DFT results

## Ru(tmm)(CO) adsorbed on Al/Ru-terminated RuAl(110), tmm: trimethylenemethane
rev-vdW-DF2 results
adsorbate C–H bond length: 1.15 Å
adsorbate C–O bond length: 1.19 Å